Computed values

compound	symmetry	system	functional	result
Pd3As2Se4	C2/c	temperature: 600, bands: hse06, carriers: electrons, doping: 19	r2SCAN's bands fitted to HSE06's (with spin-orbit coupling)	Eg used (HSE06+SOC) 1.07 eV
orthorhombic perovskite thallium calcium chloride	-	-	HSE06	calculated bandgap 4.27 eV
AlVO₄ (aluminium orthovanadate)	P3₁21	-	r2SCAN+U	bulk elastic modulus 13 GPa
SiP₄Se₂	P1̄	-	HSE06	calculated minimum direct energy gap 1.28 eV; calculated band gap with SOC 1.28 eV